Calculated properties

## Pb2SnS3 (Amm2)
PBEsol0 results
computed E$_{gap}$: 1.65 eV

## Pt$_4$GeS$_4$Se (No. 160)
HSE06 results
computed E$_{gap}$: 0.00 eV